## HfZrTi2Si3Ge (space group Pm)
PET-OMAD-S (machine-learned potential) results
shear modulus (Hill average): 86.43 GPa
Young's modulus (Hill average): 214.7 GPa
highest zone-centre vibration of the computed cell: 420.1 cm⁻¹
energy of mixing from HfTi3Si3Ge and HfZr3Si3Ge in the Pm structure: 12.55 meV/atom
Poisson's ratio (Hill average): 0.242
longitudinal speed of sound in a polycrystal: 6.139 km/s